Computed values

At the PET-MAD-S 1.6 (machine-learned potential) level, ordered Mg0.4Cd0.4Hg0.2Te (Imm2) shows a bulk modulus B_0 of 37 GPa.

According to PET-OMat-S (machine-learned potential), ordered Sr0.5Ca0.5PdGa2Si (C2) has a bulk modulus B_0 of 69 GPa.

According to PBEsol, Ge2MoSi2Ti (F222) has a bulk modulus B_0 of 164 GPa.

According to PET-OMAD-S (machine-learned potential), ordered Sc2LiAl1.5Ga0.5 (Amm2) has a bulk modulus B_0 of 57 GPa.

According to r²SCAN, Ag2Br4Zn (P-42m) has a bulk modulus B_0 of 16 GPa.

At the PET-OMat-S+D3(BJ) (machine-learned potential) level, Ag2BaS2Se2Sn (C2) shows a bulk modulus B_0 of 38 GPa.

According to PET-OMat-S (machine-learned potential), AlCo3Zr2 (P6_3/mmc) has a bulk modulus B_0 of 160 GPa.

At the PBEsol level, Rh3SrZn2 (P6/mmm) shows a bulk modulus B_0 of 132 GPa.